DFT results

## Au2GaMn (space group Fm-3m), uniaxial strain ∥ [110]: -1.2%
r2SCAN meta-GGA results
volumetric mass density: 13.13 g/cc
⟨d_NN⟩: 2.765 angstrom
d_min(Au–first shell): 2.764 angstrom
distance from Au to its farthest first-shell neighbor: 2.781 angstrom
mean strain normal to the load axis: 0.527 %

## titanium(III) nitride (space group P6_3/mmc), initial structure: P63/mmc
r2SCAN meta-GGA results
volumetric mass density: 4.617 g/cc
⟨d_NN⟩: 2.018 angstrom
lattice parameter a: 3.494 angstrom
lattice parameter c: 4.209 angstrom
shortest Ti–X distance (X any atom): 2.018 angstrom
measured: TiN (Fm-3m): density = 5.39 g/cm³

## Ga3I4InSe4 (space group P1)
r²SCAN+D3(BJ) results
volumetric mass density: 4.828 g/cc
⟨d_NN⟩: 2.502 angstrom
lattice parameter a: 7.878 angstrom
b-axis lattice constant: 7.943 angstrom
lattice parameter c: 8.172 angstrom
average distance from Ga to its 4 nearest neighbors: 2.481 angstrom

## Co3FeMn2Si6 (space group C2/m)
GGA-PBEsol results
volumetric mass density: 6.827 g/cc
⟨d_NN⟩: 2.372 angstrom
lattice parameter a: 7.798 angstrom
b-axis lattice constant: 5.450 angstrom
lattice parameter c: 6.119 angstrom
lattice angle β of the conventional cell: 107.1 deg